With DD-PBE0 on HSE06 geometries, we obtain for C on O's site next to Nb on Zr's site in monoclinic ZrO2 [P21/c] (charge -2, spin 1/2, on the O site with 4 Zr at a mean 2.21 Å, about C1 symmetry, nucleus: Zr with 7 O at 2.06 to 2.27 Å, 3.46 Å from the atom with the most spin) (remark: not checked against measurements) a ⁹¹Zr nuclear quadrupole coupling constant (NQCC) of -21.3 MHz.
Calculations on a tungsten–yttrium defect pair (W_Hf–Y_Hf) in HfZrO4 [Pc] (polar orthorhombic phase, Hf and Zr in alternate (001) planes, charge 0, spin 1/2, about C1 symmetry, nucleus: Zr with 7 O at 2.02 to 2.27 Å, 3.41 Å from the atom with the most spin) with r2SCAN on HSE06 geometries (remark: not checked against measurements; the sign means little, as η is near 1) yield a ⁹¹Zr nuclear quadrupole coupling constant (NQCC) of 23.2 MHz.